First-principles data

We ran r²SCAN on the (010) surface of Ca5MnP4 (space group Cm, #8) (4.0 Å film) (remark: not the ground state) and found that its magnetic moment per atom is 0.50 μB/atom.

When the (101) surface of Pd3Al (space group I4/mcm) (8.9 Å film) is calculated with PET-OMat-S (machine-learned potential), the surface energy is 1.32 J m-2.

We ran r²SCAN on a neutral Si vacancy (site 6 of 7) in Ti3WGeSi7 (space group P2) (36-atom cell, from the pure elements) and found that its defect formation energy is 2.12 eV.

We ran r2SCAN+rVV10 on P substituting for O in ilmenite NiTiO3 (space group R-3) (1 in 24) (remark: not the ground state) and found that its M_tot per cell is 15 Bohr magnetons and its maximum spin magnetic moment on a single atom is 1.664 Bohr magnetons.

We ran SOGGA on the (100) surface of LaRh2Si2N (space group I4/mmm) (8.0 Å film) and found that its calculated electronic band gap is 0.00 eV.

When Bi substituting for Si in Mn2FeSi (space group I4/mmm) (1 in 8) is calculated with LDA (remark: doubtful: it includes the strain energy of another functional's geometry), the substitution energy is 4.32 eV.

We ran HSE on the (110) surface of AuCu2Zn (space group Pmmm, #47) (17.4 Å film) and found that its work function Φ is 4.84 eV.

When Zn2HgO3 (space group C2/m, #12) is calculated with r²SCAN, the average volume per atom is 12.0 Å³ per atom.

We ran HSE on a neutral selenium vacancy (V_Se) (site 2 of 3) in Y6CSe5 (space group C2/m, #12) (36-atom cell, from the pure elements) (remark: doubtful: it includes the strain energy of another functional's geometry) and found that its defect formation energy is 4.39 eV.

We ran GGA-PBEsol on bismuth at the tin position (Bi_Sn) in Sr4HgSn2 (space group R-3m, #166) (1 in 8) (remark: doubtful) and found that its M_tot per cell is 1 Bohr magnetons.

When the (001) surface of YZr4N4 (space group I4/m, #87) (9.1 Å film) is calculated with HISS (remark: doubtful: it includes the strain energy of another functional's geometry), the surface energy is 1.63 J m-2.

We ran GGA-PBEsol on a neutral manganese antisite on the cobalt site (Mn_Co) (next to 2 Co and 10 Mn) in Mn5Co3 (space group Cmmm, #65) (32-atom cell) (remark: doubtful) and found that its density of states within about 0.4 eV of the Fermi energy is 1.242 states/eV per atom, its spin polarisation near the Fermi level is 20.50 %, its M_tot per cell is 6.433 Bohr magnetons and its maximum spin magnetic moment on a single atom is 1.575 Bohr magnetons.